Calculated properties

Crystal & Symmetry & System & Theory & Remark & Result \\
\hline
BeCd2SSe2 & Cm & - & optB86b-vdW & - & m$_h$* (harmonic average over directions) 0.300 m0 \\
triclinic Cs$_2$AlInC$_4$O$_{12}$ & P$\bar{1}$ & in the Cs$_2$AlGaC$_4$O$_{12}$ lattice & PBEsol & doubtful & m$_h$* (harmonic average over directions) 3.677 m0 \\
hexagonal antimony pentachloride & P6$_3$/mmc & 1 GPa & r²SCAN+D3(BJ) & doubtful & m$_h$* (harmonic average over directions) 3.322 m0 \\
tetragonal CClN & I4mm & - & HSE06+D3(BJ) & doubtful & m$_h$* (harmonic average over directions) 1.613 m0 \\
orthorhombic BeZn$_2$SeTe$_2$ & Imm2 & - & HSE06 & doubtful & m$_h$* (harmonic average over directions) 0.294 m0 \\
MgCd5Te6 & C222 & - & LDA & - & m$_h$* (harmonic average over directions) 0.167 m0 \\
Al3B4N7 & R3m & +1% uniaxial strain along [11-20] & r2SCAN & - & m$_h$* (harmonic average over directions) 0.864 m0; elastic strain energy 0.893 meV/atom; uniaxial stress (tension positive) 3.910 GPa \\
SnPt2S3Se3 & P3m1 & -2.4% biaxial strain in the (0001) plane, other dimensions held & rVV10 & doubtful: the gap is so narrow that the bands may be inverted & m$_h$* (harmonic average over directions) 0.607 m0 \\
monoclinic sulfur & C2/c & (100) plane strained biaxially by +0.75% & rev-vdW-DF2 & - & m$_h$* (harmonic average over directions) 1.828 m0; elastic strain energy 0.059 meV/atom; mean biaxial stress (tension positive) 0.100 GPa \\
trigonal BaMgAg$_2$Nb$_2$O$_8$ & P$\bar{3}$ & - & HSE06 & doubtful & m$_h$* (harmonic average over directions) 3.076 m0 \\
CB4Cl6O & R3m & at 1.5 GPa & MS-B86bl & doubtful & m$_h$* (harmonic average over directions) 7.207 m0 \\
orthorhombic Ga$_2$AlB$_2$N$_5$ & Imm2 & under +3.6% shear between [010] and [001] & LDA & doubtful & m$_h$* (harmonic average over directions) 0.802 m0 \\
orthorhombic GaAl$_4$As$_4$Sb & Imm2 & (001) plane strained biaxially by -1.5% & PBEsol & doubtful & m$_h$* (harmonic average over directions) 0.212 m0 \\
TaIrCuIn & F-43m & - & WC & doubtful: the gap is so narrow that the bands may be inverted & m$_h$* (harmonic average over directions) 0.775 m0 \\
LiLu2NbO6 & P21/c & -1.6% biaxial strain in the (010) plane & r2SCAN & doubtful & m$_h$* (harmonic average over directions) 2.868 m0 \\
monoclinic Zn$_4$Sn$_3$SiP$_8$ & C2 & - & PBEsol & - & m$_h$* (harmonic average over directions) 0.199 m0 \\